| formula | case | method | remark | result |
|---|---|---|---|---|
| CHCO* dissociation into CH* and CO* on Ir(100) | - | harmonic transition-state theory on RPBE//rev-vdW-DF2 | - | log10 k_fwd (s⁻¹) at 200 °C 8.4; log10 k_fwd (s⁻¹) at 300 °C 9.3; log10 k_fwd (s⁻¹) at 400 °C 10.0; log10 of the reverse reaction rate per site in s⁻¹ at unit coverages and 300 °C -3.9 |
| the reaction CH3OH* → CH3* + OH* on Mo(110) precovered with 7.1 CO per nm² | 1.12 nm² cell | harmonic transition-state theory on rev-vdW-DF2 | this method missed its lab check on clean surfaces' barriers; a lower path, on which other bonds change too, may exist | log10 k_fwd (s⁻¹) at 200 °C 1.6; log10 k_fwd (s⁻¹) at 300 °C 3.8; log10 k_fwd (s⁻¹) at 400 °C 5.3; log10 of the reverse reaction rate per site in s⁻¹ at unit coverages and 300 °C -8.8 |
| Rh(111) surface step (CH3)2NNH2(a) → CH3N(CH2)NH2(a) + H(a) (1.9 MeCp/nm² preadsorbed) | 1.57 nm² cell | harmonic transition-state theory on RPBE//rev-vdW-DF2 | may be too fast, as any rise to the separated fragments isn't counted; the reactant is unbound in this method, so this means little | log10 k_fwd (s⁻¹) at 200 °C 4.4; log10 k_fwd (s⁻¹) at 300 °C 5.8; log10 k_fwd (s⁻¹) at 400 °C 6.8 |
| Ru(acac)(CO)2* → Ru(acac)(CO)* + CO* on the Ru(0001) surface | acac: acetylacetonate | harmonic transition-state theory on r2SCAN+rVV10//rev-vdW-DF2 | the same calculation in rev-vdW-DF2 missed its lab check on barriers; a ligand is bound by another atom than usual | log10 k_fwd (s⁻¹) at 200 °C 10.5; log10 k_fwd (s⁻¹) at 300 °C 11.3; log10 k_fwd (s⁻¹) at 400 °C 11.8 |